DFT results

| crystal | system | functional | remark | result |
|---|---|---|---|---|
| layered hexagonal Al0.75Sc0.25N (flatness imposed) with an P content of 2.08% on the anion sublattice | no applied stress, one SQS realization with cell contents Al36Sc12PN47 | r2SCAN+rVV10 | - | effective coordination number (ECN) of Al 4.4; mean bond length at Al sites 1.964 Å; effective coordination number (ECN) of Sc 4.8; mean bond length at Sc sites 2.113 Å; effective coordination number (ECN) of N 4.4; mean bond length at N sites 1.992 Å |
| tetragonal (P42/nmc) HfO2 with Al on 3.12% of the cation sites, Y on 3.12% of the cation sites and compensating vacancies on 1.56% of the O sites | stress-free, one quasi-random Hf30AlYO63 cell | r2SCAN+rVV10 | the tetragonal cell is distorted, and is tetragonal only on average | effective coordination number (ECN) of Al 4.0; mean bond length at Al sites 1.774 Å; effective coordination number (ECN) of Hf 6.5; mean bond length at Hf sites 2.128 Å; effective coordination number (ECN) of Y 7.5; mean bond length at Y sites 2.316 Å |
| layered hexagonal AlN co-doped with 16.7 cat% Mg and 16.7 cat% Si, held flat | εxx = εyy = -2% referred to the wurtzite phase's (0001) plane, one SQS realization, Al32Mg8Si8N48 | r2SCAN+rVV10 | - | effective coordination number (ECN) of Al 3.3; mean bond length at Al sites 1.786 Å; effective coordination number (ECN) of Mg 3.6; mean bond length at Mg sites 1.924 Å; effective coordination number (ECN) of Si 3.3; mean bond length at Si sites 1.684 Å |
| layered hexagonal (held flat) AlN with Zn on 8.33% of the cation sites and Ti on 8.33% of the cation sites | clamped to the wurtzite phase's (0001) plane at -2% biaxial strain, one quasi-random Al40Zn4Ti4N48 cell | r2SCAN+rVV10 | - | effective coordination number (ECN) of Al 3.3; mean bond length at Al sites 1.783 Å; effective coordination number (ECN) of Zn 3.1; mean bond length at Zn sites 1.865 Å; effective coordination number (ECN) of Ti 3.6; mean bond length at Ti sites 1.852 Å |
| tetragonal HfO2:Al,Mo (P42/nmc, 6.25% Al and 3.12% Mo relative to all cations) | no applied stress, one SQS realization with cell contents Hf29Al2MoO64 | r2SCAN+rVV10 | the tetragonal cell is distorted, and is tetragonal only on average | effective coordination number (ECN) of Al 4.0; mean bond length at Al sites 1.799 Å; effective coordination number (ECN) of Hf 6.3; mean bond length at Hf sites 2.118 Å; effective coordination number (ECN) of Mo 4.9; mean bond length at Mo sites 1.860 Å |
| layered hexagonal AlN co-doped with 16.7 cat% Ca and 16.7 cat% Zr, held flat | εxx = εyy = +1% referred to the wurtzite phase's (0001) plane, one SQS realization, Al32Ca8Zr8N48 | r2SCAN+rVV10 | - | effective coordination number (ECN) of Al 3.5; mean bond length at Al sites 1.880 Å; effective coordination number (ECN) of Ca 4.6; mean bond length at Ca sites 2.224 Å; effective coordination number (ECN) of Zr 4.3; mean bond length at Zr sites 2.071 Å |
| zinc blende AlN with Li on 8.33% of the cation sites and Si on 16.7% of the cation sites | stress-free, one quasi-random Al36Si8Li4N48 cell | r2SCAN+rVV10 | - | effective coordination number (ECN) of Al 3.9; mean bond length at Al sites 1.880 Å; effective coordination number (ECN) of Li 3.8; mean bond length at Li sites 1.996 Å; effective coordination number (ECN) of Si 3.8; mean bond length at Si sites 1.763 Å |
| B3-type AlN with cation-site occupancies of 8.33% Mg and 8.33% Ge | no applied stress, one SQS realization with cell contents Al40Mg4Ge4N48 | r2SCAN+rVV10 | - | effective coordination number (ECN) of Al 4.0; mean bond length at Al sites 1.891 Å; effective coordination number (ECN) of Ge 4.0; mean bond length at Ge sites 1.876 Å; effective coordination number (ECN) of Mg 4.0; mean bond length at Mg sites 2.032 Å |
| layered hexagonal AlN co-doped with 25 cat% Mg and 25 cat% Ge, held flat | no applied stress, one SQS realization with cell contents Al24Mg12Ge12N48 | r2SCAN+rVV10 | - | effective coordination number (ECN) of Al 4.4; mean bond length at Al sites 1.948 Å; effective coordination number (ECN) of Mg 4.8; mean bond length at Mg sites 2.089 Å; effective coordination number (ECN) of Ge 4.2; mean bond length at Ge sites 1.915 Å |
| Hf0.5Zr0.5O2 in the tetragonal P42/nmc structure with Al replacing 3.12% of the cations and H replacing 1.56% of the anions | no applied stress, one SQS realization with cell contents Zr16Hf15AlO63H | r2SCAN+rVV10 | - | effective coordination number (ECN) of Al 4.0; mean bond length at Al sites 1.823 Å; effective coordination number (ECN) of Hf 6.6; mean bond length at Hf sites 2.132 Å; effective coordination number (ECN) of Zr 6.6; mean bond length at Zr sites 2.149 Å |